Crystal; Symmetry; Theory; Remark; Result
triclinic GdRuO4; P-1, No. 2; DFT (r2SCAN); -; "gap slope with pressure -3.3 meV/GPa; calculated gap slope with log volume 0.53 eV; calculated least direct gap slope with log volume 0.40 eV; log moment slope with log volume 0.05; hydrostatic bulk modulus 160 GPa"
monoclinic BaInAmO4; P2_1/c, No. 14; DFT (r2SCAN); -; calculated band gap 0.36 eV
trigonal Y4Bi2S9; P-3c1, No. 165; r2SCAN+rVV10; -; calculated band gap 2.42 eV
Tl2Ni3PtSe6; P-3m1; DFT (r2SCAN); -; "band centre from the valence band top (filled shells, Pt 5d) -3.79 eV; electrons per atom (filled shells, Se 4p) 4.4; band centre from the valence band top (filled shells, Se 4p) -3.37 eV"
tetragonal V3Si2; P4/mbm, No. 127; DFT (r2SCAN); -; volume 13.1 Å³ per atom
tetragonal Ba2NiIr3Sn4; P-4m2, No. 115; DFT (r2SCAN); -; "absorption of a small sphere in water (400 to 700 nm) 26 μm²/μm³; absorption of a small sphere in water (700 to 1350 nm) 6.5 μm²/μm³"
orthorhombic Pa4OsRh3; Pmm2, No. 25; DFT (r2SCAN); -; "reflectance (450 nm) 51 %; reflectance (550 nm) 52 %; reflectance (633 nm) 54 %; reflectance (650 nm) 54 %"
C12H12F12; P-1; r2SCAN+rVV10; -; distance to the next valence band 0.09 eV
tetragonal SmMn2Si2; I4/mmm, No. 139; DFT (r2SCAN); -; "wavelength (dip in reflectance) 410 nm; reflectance (dip in reflectance) 43 %"
Sn5TeSe4; I4; r2SCAN shifted to the HSE06 gap with spin–orbit coupling; -; "refractive index at long wavelengths 6.02; electronic permittivity 36.3; refractive index at 589 nm 4.89; birefringence at long wavelengths 0.777; birefringence at 589 nm 0.908; onset of direct absorption at 1 per μm 0.40 eV"
hexagonal C15H15Hf; P6_3/m, No. 176; r2SCAN+rVV10; -; "energy above hull 200 meV/atom; cohesive energy 5.10 eV/atom; density 2.31 g/cm³; formation energy with spin-orbit coupling -0.027 eV/atom"
monoclinic Rh2ZnAl8; C2/m, No. 12; DFT (r2SCAN); -; formation energy -0.46 eV per atom
tetragonal CaTa2Al4; I4/mmm, No. 139; DFT (r2SCAN); -; states at the Fermi level 0.55 per eV per atom
monoclinic K3TiCl6; P2_1/c, No. 14; r2SCAN+U+rVV10; -; "hole mass (at 6° from the normal to the ab plane) 14 m_e; hole mass (along b) 30 m_e"
cubic Mo6PtGa; Pm-3, No. 200; DFT (r2SCAN); metallic, and in good metals electrons carry most of the heat; "electronic thermal conductivity by Wiedemann Franz at 300 K 14 W/(m K); bulk over shear modulus 2.14; longitudinal sound speed 6.13 km/s; transverse sound speed 3.29 km/s; mean sound speed 3.68 km/s; Debye temperature 441 K; minimum lattice thermal conductivity 1.1 W/(m K)"
orthorhombic ScPuO3; Pnma, No. 62; DFT (r2SCAN); -; site moments (Pu) 4.36 μB
Li4Mn3Ti3Sn2O16; Cm; r2SCAN+U; -; "mean Bader basin volume (Li) 3.1 Å³; mean Bader basin volume (Mn) 8.6 Å³; mean Bader basin volume (Ti) 6.8 Å³; mean Bader basin volume (Sn) 10.3 Å³; mean Bader basin volume (O) 13.9 Å³"
triclinic Ag3Mn(IO3)6; P-1, No. 2; DFT (r2SCAN); -; "energy above hull 10 meV/atom; cohesive energy 2.97 eV/atom; density 5.70 g/cm³; formation energy with spin-orbit coupling -0.441 eV/atom"
orthorhombic Y3Rh2Ge7; Cmmm, No. 65; DFT (r2SCAN); -; "states at the Fermi level per eV per atom of its element (Y 4d) 0.53; states at the Fermi level per eV per atom of its element (Rh 4d) 0.49; states at the Fermi level per eV per atom of its element (Ge 4s) 0.064; states at the Fermi level per eV per atom of its element (Ge 4p) 0.32"
trigonal Si2Te3 (silicon telluride); P-31m, No. 162; r2SCAN+rVV10; -; "field gradient Vzz (Te) 30.3 ×10²¹ V/m²; field gradient's asymmetry (Te) 0.08"
tetragonal YScRh2; P4/mmm, No. 123; DFT (r2SCAN); -; formation energy -0.95 eV per atom
BiMg2ZrO6; R3; DFT (r2SCAN); -; magnetic moment 0.10 μB per atom
La3PdC; C2/m; DFT (r2SCAN); -; "nearest neighbours (La–C) 2.56 Å; nearest neighbours (Pd–Pd) 3.02 Å"
cubic MgPdCuIn; F-43m, No. 216; DFT (r2SCAN); -; "reflectance (450 nm) 46 %; reflectance (550 nm) 23 %; reflectance (633 nm) 80 %; reflectance (650 nm) 85 %"